Crystal & Symmetry & Case & Theory & Work function φ [eV] \\
\hline
Au2CdSn & P21/m & (10-1) surface & DFT (r2SCAN) & 4.29 \\